YRhZn₃Cd (space group R3m); PET-OMat-S (machine-learned potential); formation energy from the elements -0.37 eV/atom
YScO₂ (space group R3̄m); DFT (PBEsol); formation energy from the elements -3.00 eV/atom